Simulation summary

When LiLa₂AuO₂Se₂ (P4̄m2, no. 115) is calculated with MACE-MPA-0 (machine-learned potential), the average volume per atom is 19.4 Å³ per atom.
We ran hybrid DFT (HSE06) on Ba3Ti2S7 (I4/mmm) (remark: doubtful) and found that its calculated minimum vertical band gap is 0.792 eV.
We ran PBEsol+DMFT on PdO2 (R-3m) and found that its largest screened d-shell local moment in the paramagnetic phase is 0.032 μ_B and its maximum instantaneous local moment of a d shell is 1.110 μ_B.
When CoPt₂Cu (P4/mmm, no. 123) is calculated with HSE12s, the calculated E_g is 0.00 eV.
We ran PBEsol+DMFT on TaTiSi₂C₄ (P3m1, no. 156) and found that its largest screened d-shell local moment in the paramagnetic phase is 0.005 μ_B, its maximum instantaneous local moment of a d shell is 1.458 μ_B and its mass enhancement factor is 1.017.
We ran DFT (PBEsol) on LaAuZnGa₂ (I4̄m2, no. 119) (at the lattice parameters of LaCuZnGa₂) and found that its electrical resistivity at 300 K is 14.8 micro-ohm cm.
When Cs₂NaLiSe₂ (P4̄m2, no. 115) is calculated with DFT (PBEsol), the C13 is 15.26 GPa, the C33 is 29.99 GPa, the C44 is 8.41 GPa, the ν (Hill average) is 0.284, the aggregate compressional wave velocity V_P is 2.899 km s⁻¹ and the polycrystalline shear wave velocity is 1.592 km s⁻¹.
We ran DFT (PBEsol) on La₂SbO₂ (I4/mmm, no. 139) and found that its density of states N(E) averaged over approximately E_F ± 0.2 eV is 0.173 states/eV per atom, its Drude plasma energy ħω_p averaged over directions is 4.020 eV, its unscreened plasma energy in the basal plane is 4.921 eV, its unscreened plasma frequency along c is 0.218 eV, its direction-averaged resistivity scaling figure of merit (ρ_0λ) is 27.09 10⁻¹⁶ Ω m² and its basal-plane resistivity scaling figure of merit (ρ_0λ) is 18.08 10⁻¹⁶ Ω m².
We ran HSE12+SOC on Sr₂Cu₂PAs (P6̄m2, no. 187) (remark: doubtful) and found that its calculated E_g is 0.82 eV.
We ran rMS-RPBEl on Mg₃ZnO₄ (P3m1, no. 156) and found that its average volume per atom is 12.3 Å³ per atom.
Experimentally, unstrained HfSiO4 (zircon type (hafnon), I41/amd) has a = 6.581 Å (synthetic) and a density of 6.95 g/cm³ (synthetic). We ran hybrid DFT (HSE06) on HfSiO4 (I41/amd) (-2% biaxial strain in the (110) plane) and found that its lattice parameter along the a axis is 6.604 angstrom, its c is 5.840 angstrom, its crystal density is 7.061 g/cm^3, its average nearest-neighbor distance is 1.697 angstrom, its distance from oxygen to the closest atom in its first coordination shell is 1.612 angstrom and its d_max from O to its first coordination shell is 1.612 angstrom.
When Cs4Au2BiSb (Amm2) is calculated with hybrid DFT (HSE06), the formation energy from the elements is -0.52 eV per atom.
We ran AM05 on γ′-TiNi₃ and found that its C44 is 130.6 GPa, its ν (Hill average) is 0.286, its aggregate compressional wave velocity V_P is 6.548 km s⁻¹, its polycrystalline shear wave velocity is 3.586 km s⁻¹ and its θ_D^el is 531.6 K.
When InBNP (R3m, no. 160) (under an applied pressure of 5 GPa) is calculated with mBJ, the calculated E_g is 1.10 eV.
When MnFeZn₄ (P4/mmm, no. 123) is calculated with vdW-DF, the density of states N(E) averaged over approximately E_F ± 0.2 eV is 0.546 states/eV per atom, the spin polarization near the Fermi level is -29.02 % and the maximum atom-resolved spin moment is 3.084 μ_B.
When LuTaO4 (I41/a) is calculated with N12 (remark: doubtful), the CBM effective mass is 2.39 mₑ.
When FrCdCl₃ (Pm3̄m, no. 221) (under +1.5% shear between [110] and [001]) is calculated with DFT (r2SCAN), the calculated minimum vertical band gap is 2.800 eV.
When BaAg2SiTeS2Se (Cm) is calculated with DFT (r2SCAN), the CBM effective mass is 0.21 mₑ.
When HgMg₃S₃Se (R3m, no. 160) is calculated with hybrid DFT (HSE06), the calculated minimum vertical band gap is 2.116 eV.
When stannite copper cadmium germanium selenide (I4̄2m, no. 121) is calculated with PET-OMAD-S (machine-learned potential), the wavenumber of the lowest-lying optical phonon at the Brillouin zone centre (negative if imaginary) is 46.86 cm-1.
When TaCo₂As₂ (P3̄m1, no. 164) (at the lattice parameters of TaCo₂P₂) is calculated with PBEsol+DMFT, the largest screened d-shell local moment in the paramagnetic phase is 0.081 μ_B, the maximum instantaneous local moment of a d shell is 1.335 μ_B and the mass enhancement factor is 1.204.
When Zr2NbCo6Sn3 (Immm) is calculated with DFT (PBEsol), the net magnetic moment μ is 0.52 μ_B/atom.
When Ta₂HfC₃ (Immm, no. 71) is calculated with rev-vdW-DF2, the formation energy from the elements is -0.84 eV per atom.
We ran hybrid DFT (HSE06) on HfNb₃Ru₂N₆ (P3m1, no. 156) and found that its calculated E_g is 0.00 eV.